We ran DFT (r2SCAN) on Ti30W7N39 (space group P-31m) (rich: N) and found that its surface energy γ of the lowest-energy face in its most stable termination at the nitrogen-rich limit is 1.66 J/m^2.

We ran DFT (r2SCAN) on hexagonal Re₃TaN₆ (space group P6₃/mcm, No. 193) (rich: N) and found that its surface energy γ of the lowest-energy face in its most stable termination at the nitrogen-rich limit is 1.20 J/m^2.